DFT results

| Crystal | Case | Method | Computed energy gap of the unreacted thin slab including surface states [eV] | Vacuum-aligned highest occupied eigenvalue of the initial slab [eV] | Energy of the slab's lowest unoccupied state relative to the vacuum level before reaction [eV] | Computed band gap of the thin slab after the reaction step (surface states included, any gas-phase product removed) [eV] | Vacuum-referenced highest occupied level of the reacted slab once any volatile product has desorbed [eV] | Lowest unoccupied orbital energy of the slab on the vacuum scale after the step, once any gaseous product has left [eV] |
|---|---|---|---|---|---|---|---|---|
| (101)-oriented alpha-cristobalite SiO₂ with a silanol number of 4.9 OH/nm2 (all single silanols) | reaction O-AlCl(OH)* + H2O → O-Al(OH)2* + HCl (co-reactant's ligand exchange; following O-H* + AlCl3 → O-AlCl2* + HCl and then O-AlCl2* + H2O → O-AlCl(OH)* + HCl; the grafted Al is bonded to one O and one OH of the surface), 1.63 nm² surface cell | HSE06-D3(BJ)//r²SCAN+rVV10 | 7.26 | -8.76 | -1.50 | 7.25 | -8.50 | -1.25 |